Calculated properties

Calculations on Hg₂Zn₆S₆TeSe in Imm2, #44 (under biaxial strain of -0.8% in the (001) plane) with HSE06 hybrid DFT yield a lattice constant a of 7.942 Å, a lattice constant b of 7.964 Å, a lattice constant c of 11.48 Å, a density of 5.453 g/cm³, a mean distance to the nearest neighbour of 2.393 Å and a shortest distance from Te to its first shell of neighbours of 2.587 Å.
With vdW-DF-C09, we obtain for Ni₂CoGe in P4/mmm, #123 (lattice parameters set to CoNi₂Sn values) a density of states within about 0.2 eV of the Fermi level of 1.097 states/eV per atom, a mean Fermi velocity of 1.376 10⁵ m/s, a spin polarisation near the Fermi level of -68.77 % and a largest spin moment on one atom of 0.797 μB.
Calculations on Zn₄HgMg₃Se₈ in P3m1, #156 with r2SCAN meta-GGA yield a formation energy of -1.0 eV/atom.
Calculations on Al₃CoW₂ in R3̄m, #166 (under biaxial strain of +3% in the (0001) plane) with LAK yield a density of states within about 0.2 eV of the Fermi level of 0.285 states/eV per atom.
With r2SCAN meta-GGA, we obtain for NiPt₂Ta in I4/mmm, #139 (+3% strain along [001], no Poisson relaxation) a density of states within about 0.2 eV of the Fermi level of 0.407 states/eV per atom, a mean Fermi velocity of 5.074 10⁵ m/s and a uniaxial stress, positive in tension of 11.37 GPa.
With evGW@r2SCAN, we obtain for TlKO in C2/m, #12 (+1.6% strain along [100], no Poisson relaxation) a computed band gap of 2.5 eV.
With r2SCAN meta-GGA, we obtain for Y₂AsSb in P6̄m2, #187 a density of 5.620 g/cm³, a mean distance to the nearest neighbour of 2.997 Å, a lattice constant a of 4.223 Å and a lattice constant c of 28.65 Å.
With HSE06+D3, we obtain for TlInCl6 in C2 (-3.6% biaxial strain in the (001) plane, other dimensions held) (remark: doubtful) a hole mass (harmonic mean over directions) of 2.391 m_e.
With DFT (PBEsol), we obtain for MnAu5 in Pmmn (spins ferromagnetic) a reflectance at 589 nm of 54.77 %, a refractive index at 589 nm of 2.958, an extinction coefficient at 589 nm of 3.240 and an extinction coefficient at 193 nm of 1.491.
Calculations on Zr₂LaCd₃ in P4/mmm, #123 with DFT-LDA yield a computed band gap of 0.0 eV.
Calculations on In₂Pd₄Zr₃ in P3̄m1, #164 with HSE06 hybrid DFT yield a density of states within about 0.2 eV of the Fermi level of 0.370 states/eV per atom.
With HSE06 hybrid DFT, we obtain for Hg2Zn5S7 in I-4m2 an electron effective mass of 0.20 m_e.